Task: estimate the transition-state theory on HSE06-D3(BJ)//r2SCAN+rVV10 result for the reaction O-H* + SiMe2(nOct)(NMe2) → O-SiMe2(nOct)* + HNMe2 (SiMe2(nOct)(NMe2) = (dimethylamino)dimethyl(octyl)silane) on OH-terminated amorphous SiO₂ (4.1 OH nm⁻²) (lateral cell area 2.90 nm², under 10 Pa of gas) (remark: r2SCAN+rVV10 missed its lab check on sticking probabilities; a lower path may exist; no saddle was found; one patch of a glass that a learned potential made; the slab has a lower form).
Answer: log10 of the reaction probability at 250 °C -2.8

Task: estimate the transition-state theory with Eckart tunneling on ωB97M-V//ωB97X-D3(BJ) result for MoO₂I₂ + Zn(C₂H₅)₂ → MoO₂(C₂H₅)I + Zn(C₂H₅)I (gas-phase ligand exchange) (remark: not checked against measurements).
Answer: base-10 logarithm of the high-pressure-limit probability of reaction per collision at 100 °C -7.7, base-10 logarithm of the high-pressure-limit probability of reaction per collision at 200 °C -7.5, base-10 logarithm of the high-pressure-limit probability of reaction per collision at 300 °C -7.4 and base-10 logarithm of the high-pressure-limit probability of reaction per collision at 400 °C -7.3

Q: What does transition-state theory on r2SCAN+rVV10 give for the reaction [C5H7O2]* + Mo(C6H6)2 → [C5H7O2]Mo(C6H6)* + C6H6 at a full inhibitor layer of acetylacetone (enol) (bound by Hacac + NH2* → C5H7O2* + NH3; 3.4 per nm²) on amorphous Si₃N₄ surface with 4.3 NH₂ nm⁻² and 4.3 NH nm⁻² (lateral cell area 1.16 nm², under 10 Pa of gas) (remark: not checked against measurements; a structure isn't fully relaxed; from a constrained structure, not a true saddle; its edge-sharing tetrahedra may be unusually reactive; one patch of a glass that a learned potential made; the slab has a lower form; the top may be a constrained point on the way into the layer; with estimated vibrations)?
A: The log10 of the reaction probability at 250 °C is -15.7.

Q: What does transition-state theory on optB88-vdW//r2SCAN+rVV10 give for the reaction nPrCOOH → C4H7O* + O* + H* (in which further bonds part too; nPrCOOH = butanoic acid) on bare W(110) (1.13 nm² cell, gas at 10 Pa) (remark: r2SCAN+rVV10 missed its lab check on sticking probabilities; with estimated vibrations)?
A: The log10 of the reaction probability at 250 °C is 0.0.

Q: What does transition-state theory with Eckart tunneling on ωB97M-V//ωB97X-D3(BJ) give for the gas-phase reaction Si(CH3)3(OCH3) + Si(NH2)4 → Si(CH3)3(NHSi(NH2)3) + CH3OH (second reactant: a molecular model of an amino group; surface modeled: silicon nitride) (remark: not checked against measurements)?
A: The base-10 logarithm of the high-pressure-limit probability of reaction per collision at 100 °C is -25.3, the base-10 logarithm of the high-pressure-limit probability of reaction per collision at 200 °C is -21.3, the base-10 logarithm of the high-pressure-limit probability of reaction per collision at 300 °C is -18.7 and the base-10 logarithm of the high-pressure-limit probability of reaction per collision at 400 °C is -16.9.

Task: estimate the transition-state theory with Eckart tunneling on ωB97M-V//ωB97X-D3(BJ) result for AlF₃ + SiH₂Cl₂ → AlHF₂ + SiHCl₂F (gas-phase ligand exchange) (remark: not checked against measurements).
Answer: base-10 logarithm of the high-pressure-limit probability of reaction per collision at 100 °C -9.5, base-10 logarithm of the high-pressure-limit probability of reaction per collision at 200 °C -8.5, base-10 logarithm of the high-pressure-limit probability of reaction per collision at 300 °C -7.9 and base-10 logarithm of the high-pressure-limit probability of reaction per collision at 400 °C -7.5

Q: What does transition-state theory on ωB97M-V//r2SCAN+rVV10 give for the reaction [C6H6N]* + Mo(NtBu)2(NMe2)2 → NMe2* + [C6H6N]Mo(NtBu)2(NMe2) (Mo(NtBu)2(NMe2)2 = bis(tert-butylimido)bis(dimethylamido)molybdenum) at a full inhibitor layer of aniline (bound by aniline + OH* → C6H6N* + H2O; 4.5 per nm²) on OH-terminated amorphous Al₂O₃ (7.2 OH nm⁻²) (lateral cell area 1.11 nm², under 10 Pa of gas) (remark: not checked against measurements; a higher saddle may lie on the way; a surface atom is drawn up, over an unknown barrier; an inhibitor lifts off the surface, over an unknown barrier; from a constrained structure, not a true saddle; includes a rearrangement of the surface; one patch of a glass that a learned potential made; the slab has a lower form; the top may be a constrained point on the way into the layer; with estimated vibrations)?
A: The log10 of the reaction probability at 250 °C is -37.3.

Task: estimate the transition-state theory with Eckart tunneling on ωB97M-V//ωB97X-D3(BJ) result for the gas-phase silylation Al(CH3CH(CH3)O)(CH3)2 + Si2H6 → Al(SiH3)(CH3)2 + SiH3OCH(CH3)2 (remark: not checked against measurements).
Answer: base-10 logarithm of the high-pressure-limit probability of reaction per collision at 100 °C -13.1, base-10 logarithm of the high-pressure-limit probability of reaction per collision at 200 °C -11.7, base-10 logarithm of the high-pressure-limit probability of reaction per collision at 300 °C -10.8 and base-10 logarithm of the high-pressure-limit probability of reaction per collision at 400 °C -10.1

Task: estimate the transition-state theory on r2SCAN+rVV10 result for the reaction [C5H9O2]* + MoO2Cl2 → Cl* + [C5H9O2]MoO2Cl* at a full inhibitor layer of pivalic acid (bound by tBuCOOH → C5H9O2* + ½ H2; 3.9 per nm²) on clean TiN(100) surface (lateral cell area 1.78 nm², under 10 Pa of gas) (remark: not checked against measurements; from a constrained structure, not a true saddle; its electronic state is in doubt; the reference layer relaxed to a lower form; with estimated vibrations).
Answer: log10 of the reaction probability at 400 °C -25.2

Q: What does transition-state theory on r2SCAN+rVV10 give for the reaction O-H* + Hf(NEtMe)4 → O-Hf(NEtMe)3* + HNEtMe (Hf(NEtMe)4 = tetrakis(ethylmethylamido)hafnium) on Cu₂O(100) with 5.6 bridging OH/nm² (model of native copper oxide) (lateral cell area 1.43 nm², under 10 Pa of gas) (remark: this method missed its lab check on sticking probabilities; an upper limit; no saddle was found)?
A: The log10 of the reaction probability at 250 °C is 0.0.

Q: What does transition-state theory on HSE06-D3(BJ)//r2SCAN+rVV10 give for the reaction Mo(PhEt)2 → Mo(PhEt)* + PhEt (Mo(PhEt)2 = bis(ethylbenzene)molybdenum) on AlN(0001) surface terminated by NH₂ on three quarters of the top Al and by NH₃ on the remaining quarter (lateral cell area 1.00 nm², under 10 Pa of gas) (remark: r2SCAN+rVV10 missed its lab check on sticking probabilities; a lower path may exist; a structure isn't fully relaxed; from a constrained structure, not a true saddle; the polar slab has an unscreened field; with estimated vibrations)?
A: The log10 of the reaction probability at 250 °C is -13.2.

Task: estimate the transition-state theory with Eckart tunneling on ωB97M-V//ωB97X-D3(BJ) result for the gas-phase oxidative addition Rh(acac)(CO) + H2O → RhH(acac)(OH)(CO) (acac: acetylacetonate) (remark: this method missed its lab check on rates; may be far slower at low pressure).
Answer: base-10 logarithm of the high-pressure-limit probability of reaction per collision at 100 °C -7.1, base-10 logarithm of the high-pressure-limit probability of reaction per collision at 200 °C -6.6, base-10 logarithm of the high-pressure-limit probability of reaction per collision at 300 °C -6.2 and base-10 logarithm of the high-pressure-limit probability of reaction per collision at 400 °C -5.9

Task: estimate the transition-state theory on HSE06-D3(BJ)//r2SCAN+rVV10 result for the reaction O-H* + MoCl5 → O-MoCl4* + HCl at a full inhibitor layer of ethanol (bound by EtOH + OH* → C2H5O* + H2O; 5.9 per nm²), less one molecule per cell, on OH-terminated amorphous HfO₂ (6.7 OH nm⁻²) (lateral cell area 1.19 nm², under 10 Pa of gas) (remark: not checked against measurements; from a constrained structure, not a true saddle; one patch of a glass that a learned potential made; with estimated vibrations).
Answer: log10 of the reaction probability at 400 °C -2.1

Q: What does transition-state theory on rev-vdW-DF2//r2SCAN+rVV10 give for the reaction MoO2Cl2 → MoO2Cl* + Cl* at a full inhibitor layer of aniline (bound by aniline → C6H6N* + ½ H2; 1.9 per nm²), less one molecule per cell, on clean Ru(0001) surface (lateral cell area 1.57 nm², under 10 Pa of gas) (remark: not checked against measurements; an upper limit; with estimated vibrations)?
A: The log10 of the reaction probability at 400 °C is 0.0.

Task: estimate the transition-state theory on rev-vdW-DF2//r2SCAN+rVV10 result for the reaction GaCl3 → GaCl2* + Cl* at a full inhibitor layer of (dimethylamino)trimethylsilane (bound by SiMe3(NMe2) → SiC5H14N* + ½ H2; 2.0 per nm²), less one molecule per cell, on clean Mo(110) surface (lateral cell area 1.54 nm², under 10 Pa of gas) (remark: not checked against measurements; an upper limit; with estimated vibrations).
Answer: log10 of the reaction probability at 250 °C 0.0

Task: estimate the transition-state theory on r2SCAN+rVV10 result for the reaction [C4H9S]* + MoO2Cl2 → Cl* + [C4H9S]MoO2Cl at a full inhibitor layer of butanethiol (bound by BuSH + OH* → C4H9S* + H2O; 4.1 per nm²) on amorphous MoO₃ with an OH density of 4.1 nm⁻², as a model of native Mo oxide (lateral cell area 1.46 nm², under 10 Pa of gas) (remark: not checked against measurements; no saddle was found; one patch of a glass that a learned potential made; the products lie above the transition state; with estimated vibrations).
Answer: log10 of the reaction probability at 400 °C -9.7

Task: estimate the transition-state theory with Eckart tunneling on ωB97M-V//ωB97X-D3(BJ) result for the gas-phase ligand exchange MoH2Cp2 + AlCl3 → MoH2CpCl + AlCpCl2 (remark: not checked against measurements; the pair may be trapped as a complex).
Answer: base-10 logarithm of the high-pressure-limit probability of reaction per collision at 100 °C -22.6, base-10 logarithm of the high-pressure-limit probability of reaction per collision at 200 °C -17.4, base-10 logarithm of the high-pressure-limit probability of reaction per collision at 300 °C -14.4 and base-10 logarithm of the high-pressure-limit probability of reaction per collision at 400 °C -12.9

Q: What does transition-state theory with Eckart tunneling on ωB97M-V//ωB97X-D3(BJ) give for the gas-phase protolysis ZrF4 + HI → ZrF3I + HF (remark: this method missed its lab check on rates)?
A: The base-10 logarithm of the high-pressure-limit probability of reaction per collision at 100 °C is -8.2, the base-10 logarithm of the high-pressure-limit probability of reaction per collision at 200 °C is -7.1, the base-10 logarithm of the high-pressure-limit probability of reaction per collision at 300 °C is -6.4 and the base-10 logarithm of the high-pressure-limit probability of reaction per collision at 400 °C is -5.9.

Task: estimate the transition-state theory with Eckart tunneling on ωB97M-V//ωB97X-D3(BJ) (ωB97X-V for some structures) result for WOF₄ + Si₂H₆ → WH(O)F₃ + SiH₃SiH₂F (gas-phase ligand exchange) (remark: not checked against measurements).
Answer: base-10 logarithm of the high-pressure-limit probability of reaction per collision at 100 °C -15.7, base-10 logarithm of the high-pressure-limit probability of reaction per collision at 200 °C -13.4, base-10 logarithm of the high-pressure-limit probability of reaction per collision at 300 °C -11.9 and base-10 logarithm of the high-pressure-limit probability of reaction per collision at 400 °C -10.8

Q: What does transition-state theory with Eckart tunneling on ωB97M-V//ωB97X-D3(BJ) give for the gas-phase silylation Al(C2H5)3 + SiH4 → Al(C2H5)2(SiH3) + C2H6 (remark: not checked against measurements)?
A: The base-10 logarithm of the high-pressure-limit probability of reaction per collision at 100 °C is -20.7, the base-10 logarithm of the high-pressure-limit probability of reaction per collision at 200 °C is -17.2, the base-10 logarithm of the high-pressure-limit probability of reaction per collision at 300 °C is -14.9 and the base-10 logarithm of the high-pressure-limit probability of reaction per collision at 400 °C is -13.2.

Q: What does transition-state theory with Eckart tunneling on ωB97M-V//ωB97X-D3(BJ) give for TaCl₅ + Si₂H₆ → TaHCl₄ + SiH₃SiH₂Cl (gas-phase ligand exchange) (remark: not checked against measurements)?
A: The base-10 logarithm of the high-pressure-limit probability of reaction per collision at 100 °C is -15.4, the base-10 logarithm of the high-pressure-limit probability of reaction per collision at 200 °C is -13.1, the base-10 logarithm of the high-pressure-limit probability of reaction per collision at 300 °C is -11.7 and the base-10 logarithm of the high-pressure-limit probability of reaction per collision at 400 °C is -10.7.

Q: What does transition-state theory with Eckart tunneling on ωB97M-V//ωB97X-D3(BJ) give for the gas-phase ligand substitution of TaF₅ with SiH₃N(CH₃)₂, giving Ta(N(CH₃)₂)F₄ and releasing SiH₃F (remark: not checked against measurements; overstated, as the saddle lies below the reactants)?
A: The base-10 logarithm of the high-pressure-limit probability of reaction per collision at 100 °C is -2.6, the base-10 logarithm of the high-pressure-limit probability of reaction per collision at 200 °C is -3.3, the base-10 logarithm of the high-pressure-limit probability of reaction per collision at 300 °C is -3.8 and the base-10 logarithm of the high-pressure-limit probability of reaction per collision at 400 °C is -4.1.

Task: estimate the transition-state theory with Eckart tunneling on ωB97M-V//ωB97X-D3(BJ) result for the gas-phase reaction Si(OCH3)3(CH2CH2CH3) + B(OH)(OSiH3)2 → Si(OCH3)2(CH2CH2CH3)(OB(OSiH3)2) + CH3OH (second reactant: a molecular model of boron's hydroxyl; surface modeled: silica) (remark: not checked against measurements).
Answer: base-10 logarithm of the high-pressure-limit probability of reaction per collision at 100 °C -18.9, base-10 logarithm of the high-pressure-limit probability of reaction per collision at 200 °C -16.5, base-10 logarithm of the high-pressure-limit probability of reaction per collision at 300 °C -14.9 and base-10 logarithm of the high-pressure-limit probability of reaction per collision at 400 °C -13.8

Task: estimate the transition-state theory with Eckart tunneling on ωB97M-V//ωB97X-D3(BJ) result for the gas-phase reaction HfCpCl3 + Si(OH)(NH2)3 → Hf(OSi(NH2)3)Cl3 + CpH (second reactant: a molecular model of a silanol on nitride; surface modeled: silicon nitride) (remark: not checked against measurements; another of the model's groups binds in the highest saddle, which may lie too low).
Answer: base-10 logarithm of the high-pressure-limit probability of reaction per collision at 100 °C -10.1, base-10 logarithm of the high-pressure-limit probability of reaction per collision at 200 °C -9.8, base-10 logarithm of the high-pressure-limit probability of reaction per collision at 300 °C -9.5 and base-10 logarithm of the high-pressure-limit probability of reaction per collision at 400 °C -9.3